According to PET-OMAD-S (machine-learned potential), alpha-GeTe in R3m has a ΔE_f of -0.10 eV/atom. When it is measured, the formation enthalpy is -7.8 kcal/mol (298 K).